Computed values

rev-vdW-DF2 predicts that InGaSTe [R3m] (remark: without LO-TO splitting) has a highest Γ-point phonon frequency of 260 cm^-1.

PET-OMAD-S (machine-learned potential) gives Sc$_{4}$Sb$_{2}$PS [P4/mmm] (remark: without LO-TO splitting) a highest Γ-point phonon frequency of 294 cm^-1.

r2SCAN gives Y3Co7Pt2 [R-3m] (remark: without LO-TO splitting) a highest Γ-point phonon frequency of 260 cm^-1.

SevenNet-0 (machine-learned potential) predicts that ScPtNiGe$_{2}$ [I$\bar{4}$m2] (remark: without LO-TO splitting) has a highest Γ-point phonon frequency of 289 cm^-1.